DFT-HSE06 gives Hf-site Nb paired with Hf-site Zr (Nb_{Hf}–Zr_{Hf}) in monoclinic HfO2 (charge -1, spin 1, about C1 symmetry, nucleus: Hf with 7 O at 2.06 to 2.25 Å, 3.39 Å from the atom with the most spin) (remark: hardly checked against measurements for such a metal; the isotropic part lacks core polarization) a smallest-magnitude principal value of the ¹⁷⁷Hf hyperfine tensor of 5.82 MHz, a hafnium-177 hyperfine interaction tensor eigenvalue with the middle absolute value of 6.24 MHz and a principal component of A(¹⁷⁷Hf) with the largest absolute value of 6.37 MHz.